DFT results

According to r2SCAN+rVV10, P6₃/mmc Pm(0001) deposited on P-4m2 CdZnTe₂(112) [zincblende (110)] has a minimum interfacial distance of 2.89 angstrom and an interface dipole potential of -0.673 eV.
According to r2SCAN+rVV10, P6₃/mmc Cd(0001) deposited on Pnma SrCaGe(100) has a minimum interfacial distance of 2.89 angstrom and an interface dipole potential of 2.04 eV.